Simulation summary

- triclinic RbP$_{2}$H$_{3}$O$_{6}$ [P-1]: r2SCAN meta-GGA lattice constant a 7.270 Å, lattice constant b 7.348 Å, lattice constant c 7.617 Å
- triclinic Zr$_{5}$N$_{2}$ [P-1], neutral interstitial O, 28-atom cell, N-rich: MACE-MPA-0 (machine-learned potential) formation energy -5.25 eV
- BaMgIn3 [I-4m2], (100) surface, 4.8 Å film: r2SCAN meta-GGA mean distance to the nearest neighbour 3.035 Å, distance between the film's outermost nuclei 3.254 Å, shortest distance between two atoms 2.889 Å
- orthorhombic Ba$_{3}$CaTe$_{2}$Se$_{2}$ [Cmmm]: PBEsol+D3(BJ) (remark: doubtful: it includes the strain energy of another functional's geometry) energy of mixing from Ba3CaSe4 and Ba3CaTe4 in the Cmmm structure 52.37 meV/atom
- CoSe [P-3m1], Te substituting for Se, 1 in 18: r²SCAN+rVV10 density of states within about 0.4 eV of the Fermi level 0.934 states/eV per atom
- tetragonal Hf$_{2}$FeIn [P4/mmm]: DFT (PBEsol) bulk modulus 127 GPa
- Cs2Bi2O5 [P1], N substituting for O (site 5 of 5), 20% N: HSE06 hybrid DFT theoretical gap between filled and empty levels 0.000 eV
- Ta4Nb5W [Amm2]: r2SCAN meta-GGA formation energy -0.01 eV per atom
- Sn3O4 [P21/c], Ta substituting for Sn (3-fold site), 1 in 12: optB86b-vdW (remark: doubtful: it includes the strain energy of another functional's geometry) substitution energy 0.81 eV
- monoclinic CoNi$_{5}$ (001) [P2/m], 6.0 Å film: vdW-DF-cx (remark: doubtful: it includes the strain energy of another functional's geometry) surface energy 2.64 J/m²
- orthorhombic Sr$_{3}$CaFe$_{4}$O$_{12}$ [Amm2], K-on-Sr substitution (site 3 of 3), 1 in 6: DFT (PBEsol) density of states within about 0.4 eV of the Fermi level 0.257 states/eV per atom, spin polarisation near the Fermi level -26.84 %, largest spin moment on one atom 2.501 μB
- LiZnPO4 [I-4]: HSE06 hybrid DFT theoretical band gap 6.18 eV
- tetragonal ordered Nb$_{2}$W$_{2.5}$Mo$_{0.5}$ (110) [P4/mmm], 9.0 Å film: optPBE-vdW (remark: doubtful: it includes the strain energy of another functional's geometry) surface energy 2.86 J/m²
- rhombohedral Mg$_{5}$In (10-10) [R32], 4.7 Å film: DFT (PBEsol) work function 3.73 eV
- orthorhombic HfTi$_{3}$V$_{2}$Si$_{4}$Ge$_{2}$ [Pmm2]: DFT (PBEsol) (remark: doubtful: the cell and its end members may not have kept one structure) energy of mixing from Ti2VSi2Ge and Hf2VSi2Ge in the Cmmm structure 8.283 meV/atom
- rhombohedral CaLa$_{2}$Ir (11-20) [R-3m], 8.3 Å film: BEEF-vdW density of states within about 0.2 eV of the Fermi level 1.193 states/eV per atom